* undercoordinated Ge site (one dangling bond, three bonds to Ge) occupied by N instead of Ge near the interface between a film of GeO2 and its Ge(001) substrate, located in Ge, interface 2 at a distance of 1.4 Å: DFT-r2SCAN (remark: one site in one model; not checked against measurements) passivation reaction energy (negative if exothermic) exchanging atoms with N2 molecules and Ge (Fermi level at mid-gap of Ge) 1.61 eV